BaPbTi₂O₆ (barium lead titanium oxide) in Pmm2 by DFT-PBEsol -> formation energy -2.81 eV/atom
AlI₃ (aluminum iodide), freestanding sheet, +2% in-plane biaxial strain by DFT-PBEsol -> ionization potential 6.35 eV